BaMnNpO5 (C2/c) was studied in r2SCAN+U, where its n(Ba 5p) per atom summed over filled states equals 5.9, its barycentre of the filled part of the Ba 5p band referenced to the valence band edge E_v equals -11.30 eV, its n(Mn 3d) per atom summed over filled states equals 5.1, its barycentre of the filled part of the Mn 3d band referenced to the valence band edge E_v equals -2.41 eV, its n(Np 6d) per atom summed over filled states equals 1.7 and its barycentre of the filled part of the Np 6d band referenced to the valence band edge E_v equals -4.00 eV.
Within r2SCAN+rVV10, Cs3Dy3ZrS8 (R-3m) is found to have a n(Cs 5p) per atom summed over filled states of 6.0, a barycentre of the filled part of the Cs 5p band referenced to the valence band edge E_v of -7.92 eV, a n(Dy 5d) per atom summed over filled states of 1.8, a n(Zr 4d) per atom summed over filled states of 2.5, a n(S 3p) per atom summed over filled states of 4.9 and a barycentre of the filled part of the S 3p band referenced to the valence band edge E_v of -1.59 eV.
Sr3AgAl4 (Pmmn) was studied in DFT (r2SCAN), where its n(Ag 4d) per atom summed over filled states equals 9.8, its Ag 4d-band center vs. E_F (occupied states) equals -5.43 eV, its n(Al 3p) per atom summed over filled states equals 2.7 and its Al 3p-band center vs. E_F (occupied states) equals -1.93 eV.
ThCoGa4 (Cmcm) was studied in DFT (r2SCAN), where its n(Ga 4s) per atom summed over filled states equals 1.1, its Ga 4s-band center vs. E_F (occupied states) equals -6.38 eV, its n(Ga 4p) per atom summed over filled states equals 2.0 and its Ga 4p-band center vs. E_F (occupied states) equals -3.40 eV.